Computed values

AlNbO6Sr2 (space group I4/m, No. 87) by DFT-r2SCAN (remark: doubtful) → electron effective mass m* 0.95 mₑ
GaTiZn2 (space group P4/mmm, No. 123) by PET-OMat-S (machine-learned potential) → Voigt–Reuss–Hill shear modulus 59.90 GPa, Young's modulus (Voigt–Reuss–Hill average) 148.8 GPa, stiffness matrix element C11 161.8 GPa, stiffness matrix element C12 76.15 GPa, stiffness matrix element C13 56.99 GPa, stiffness matrix element C33 162.1 GPa
orthorhombic SiS2 (space group Ibam), +3% uniaxial strain along [100] by HSE06+D3 → calculated electronic band gap 4.10 eV
Ba3HfZrTiO9 (space group P3m1), +1% biaxial strain in the (0001) plane by DFT-HSE06 → calculated electronic band gap 4.05 eV
PdSn (space group P63/mmc, No. 194) by DFT-r2SCAN → DOS near EF (about ±0.2 eV) 0.462 states/eV per atom, average electron speed at the Fermi level 8.199 10⁵ m/s
AgCd2InO4 (space group I-42m, No. 121) by SevenNet-0+D3(BJ) (machine-learned potential) → cell volume per atom 16.7 Å^3/atom
CsF6GeLi (space group P312, No. 149), under biaxial strain of +3% in the (0001) plane by DFT-HSE06 → ε⊥ (normal to the (0001) plane) -1.890 %
SnTe6Ti2 (space group P-31m, No. 162) by r2SCAN+D3(BJ) → heat of formation -0.55 eV/atom
In2Se (space group R-3m) by DFT-PBEsol (remark: without LO-TO splitting) → ω_max(Γ) 144 cm-1
cristobalite-type BO4P (space group I-4, No. 82), external pressure of 8 GPa by PET-OMAD-S (machine-learned potential) (remark: without LO-TO splitting) → ω_max(Γ) 1080 cm-1
La2CaAl (space group P4mm) by MACE-MPA-0 (machine-learned potential) → frequency of the lowest Γ-point optical mode (negative values denote imaginary frequencies) 56.23 cm-1
GeO7SiSnZr (space group P1, No. 1) by HSE06+BSE → lowest direct exciton binding energy 0.593 eV, energy of the lowest optically active exciton 3.600 eV, BSE refractive index at 589 nm 2.144